1. Na$_2$H$_2$OS (space group Pm), +1.6% strain applied along the [001] axis: DFT-HSE06 computed smallest direct gap 4.688 eV
2. YInN$_2$ (space group P4/nmm), +0.75% equibiaxial strain in (001): DFT (LDA) computed smallest direct gap 0.691 eV
3. t-ZrO$_2$, +3% equibiaxial strain in (001): RPBE computed smallest direct gap 3.660 eV [measured: ZrO2 (tetragonal, P42/nmc): smallest direct gap 5.87 eV (film, nanostructure, 5 nm layers in Al2O3 nanolaminate, Al2O3 absorption subtracted, optical transmission and reflection)]
4. InOBr (space group Pmmn): GW (G₀W₀@PBE) computed smallest direct gap 3.690 eV
5. InGaS$_2$ (space group P$\bar{6}$m2): PBE+D3 computed smallest direct gap 1.010 eV
6. LiAlI4 (space group P-4m2): LDA (VWN) (remark: doubtful: the gap is so narrow that the bands may be crossed or inverted) computed smallest direct gap 0.096 eV
7. Ge$_3$Si$_3$N$_8$ (space group Pm), [100] axis strained by +1.5%, remaining dimensions unchanged: HSE06@PBE computed smallest direct gap 4.727 eV
8. 2H-SiC, from an initial WZ structure: DFT-PBEsol computed smallest direct gap 3.874 eV [measured: SiC (cubic, F-43m): smallest direct gap 6.0 eV (300 K)]
9. GaAlN2 (space group P3m1): PBE0@PBE computed smallest direct gap 4.643 eV
10. HfZnO3 (space group R32), +1.5% uniaxial strain along [0001]: DFT-HSE06 computed smallest direct gap 5.433 eV
11. Pb$_5$CdSe$_6$ (space group C2/m): WC computed smallest direct gap 0.743 eV
12. Mg$_3$ZnO$_4$ (space group Pm$\bar{3}$m): r2SCAN+rVV10 computed smallest direct gap 4.324 eV